Calculated properties

PET-OMat-S (machine-learned potential) predicts that half-Heusler LiMgP in F-43m has a cell volume per atom of 18 Å³/atom.
LDA gives MgCuO2 in P-6m2 a cell volume per atom of 11 Å³/atom.
GGA-PBE gives 3R delafossite YCuO2 a cell volume per atom of 16 Å³/atom.
WC predicts that monoclinic La2GeSiO7 in Cm has a cell volume per atom of 15 Å³/atom.